Calculated properties

r2SCAN meta-GGA run on CaMn4Al8 (space group I4/mmm), (101) surface plane, Al termination above Mn2Al2 and, on the other side, Al termination above CaMn2Al2 finished: mean surface energy = 1.47 J/m², mean tensile surface stress averaged over directions = 0.0 N/m
HSE06 hybrid DFT run on As2Se3 (space group Pnma), (201) surface plane, Se termination above As3Se3, from the bulk band edges finished: ionization potential = 5.56 eV
HSE06 hybrid DFT run on CdTe, B diffusing interstitially, triply positive (remark: this method missed its lab check) finished: migration barrier (in all three dimensions) = 1.24 eV
r2SCAN meta-GGA run on 2H-MoS2 (space group P63/mmc), W on Mo's site next to a vacancy of S finished: lowest energy found relative to the nearest pair (charge 0, 3.98 Å apart) = -0.04 eV, lowest energy found relative to the nearest pair (charge 0, 4.61 Å apart) = -0.03 eV, lowest energy found relative to the nearest pair (charge 0, 5.08 Å apart) = -0.01 eV